PBE run on Co3NiSi8 (Cmmm), Ge substituting for Si (next to 2 Co and 2 Ni), 12.5% Ge finished: DOS within ~0.4 eV of E_F = 0.300 states/eV per atom
PBEsol run on MgSnSb2 (R3m), neutral Sn vacancy, 28-atom cell finished: DOS within ~0.4 eV of E_F = 0.258 states/eV per atom
rev-vdW-DF2 run on HfN (P63/mmc), S substituting for N, under -3% of biaxial strain in the (0001) plane, 1 in 18 finished: DOS within ~0.4 eV of E_F = 0.300 states/eV per atom
PBE run on theta-TaN, Hf on the Ta site, site fraction 1/18 (remark: doubtful) finished: DOS within ~0.4 eV of E_F = 0.138 states/eV per atom
LAK run on Pt3NaB (P6/mmm), Se on the B site, doped with 25% selenium finished: DOS within ~0.4 eV of E_F = 0.313 states/eV per atom
r²SCAN run on C15 YIr2 (Fd-3m) finished: DOS within ~0.4 eV of E_F = 0.683 states/eV per atom
r²SCAN run on Ta3Hf2C5 (R-3m) finished: DOS within ~0.4 eV of E_F = 0.251 states/eV per atom
LAK run on ordered TiW0.5Mo0.5Si2 (Pmm2) finished: DOS within ~0.4 eV of E_F = 0.382 states/eV per atom
WC run on MoSiC2 (P3m1) finished: DOS within ~0.4 eV of E_F = 0.339 states/eV per atom
PBEsol run on Al2InSrSb (P3m1), Sn on the In site, doped with 25% tin finished: DOS within ~0.4 eV of E_F = 0.326 states/eV per atom
revTPSS run on RuScP (P-62m) finished: DOS within ~0.4 eV of E_F = 0.350 states/eV per atom
PBE run on AgCuAl2 (P-6m2), In substituting for Ag, 25% In finished: DOS within ~0.4 eV of E_F = 0.360 states/eV per atom